Formula, Space group, Case, Theory, Remark, Result
molybdenite (MoS₂), "P6₃/mmc, hexagonal", "point defect Nb_Mo, in the growth environment that most promotes this defect", r²SCAN+rVV10 with HSE06 band edges, -, ΔEf(q = 0) with the Fermi energy at the VBM 0.15 eV; ΔEf(q = -1) with the Fermi energy at the VBM 0.24 eV
Ba₃CdTa₂O₉ (barium cadmium tantalum oxide), "P3̄m1, trigonal", "point defect Ba_Cd, in the growth environment that most promotes this defect", r²SCAN with HSE06 band edges, -, ΔEf(q = 0) with the Fermi energy at the VBM 1.51 eV
B8 BaO, -, "point defect S_O, in the growth environment that most promotes this defect", r²SCAN with HSE06 band edges, -, ΔEf(q = +2) with the Fermi energy at the VBM -0.39 eV; ΔEf(q = 0) with the Fermi energy at the VBM 1.34 eV
Sr2VN3, C2/c, "Mo on V's site, in the growth that favours it most", r²SCAN with HSE06 band edges, further charges may be stable, ΔEf(q = 0) with the Fermi energy at the VBM 0.58 eV